r2SCAN run on forsterite (magnesium orthosilicate), (110) face, 2 O termination above SiO, from the bulk band edges finished: ionisation energy = 8.37 eV
r²SCAN with HSE06 band edges run on Ca3Ge4 (space group P6_3/m, hexagonal), point defect H_{i} (remark: further charges may be stable) finished: trap level E_t − E_v (+/−) = 0.43 eV, trap depth E_c − E_t (+/−) = 0.26 eV
r2SCAN run on Magnéli phase V8O15(011) surface, O termination above O and 2 O finished: outward displacement of the outermost O atoms relative to the slab centre = -0.03 Å
r²SCAN+U run on ZnNiP4O12 (space group C2/c, monoclinic) finished: ΔH_f = -2.27 eV atom⁻¹
r2SCAN run on IGZO (space group P2/m, monoclinic), Sn_{Ga}-V_{Ga} complex, long-range-ordered alloy (remark: the host may rearrange around Sn_Ga–v_Ga(+1); the host may rearrange around v_Ga(0); v_Ga can rearrange into a lower defect) finished: E_b ((Sn_{Ga}-V_{Ga})[+] formed from Sn_{Ga}[+] + V_{Ga}[0], isolated defects minus complex) = 0.39 eV
HSE06 run on beta-gallium oxide (space group C2/m, monoclinic), Fe_{Ga}-Li_{Ga} complex (remark: another spin is within 0.1 eV) finished: total magnetic moment in charge state +2 = 3 μ_B
r2SCAN run on clinopyroxene CaZnGe2O6 (space group C2/c), (110) surface, ending in O over ZnO, from the bulk band edges finished: electron affinity (EA) = 4.32 eV
HSE06 run on Mg4CdTe5(10-10) surface (space group P3m1, trigonal), Mg3Cd2Te5 termination above Mg5Te5, from the bulk band edges finished: electron affinity (EA) = 3.58 eV